{"formula": "near-interfacial V_O defect with one S atom added, a-La2O3 on a-SiO2", "case": "within non-crystalline La2O3, 0.5 Å from interface no. 1", "xc": "HISS", "remark": "one site in one model; a metastable level in HSE06; includes a wider rearrangement of the stack; the same calculation in HSE06 missed its lab check", "E(+2/+1) − EV, with EV of amorphous La2O3 [eV]": 2.98}
{"formula": "O vacancy near the amorphous La2O3/amorphous HfO2 interface", "case": "at a depth of 2.3 Å in amorphous La2O3 from interface 1, 4-fold coordinated by La", "xc": "HISS", "remark": "one site in one model; a metastable level in HSE06; the glass itself may hold the carrier; includes a wider rearrangement of the stack; a lower structure may be missing; the same calculation in HSE06 missed its lab check", "E(+2/+1) − EV, with EV of amorphous La2O3 [eV]": 4.37}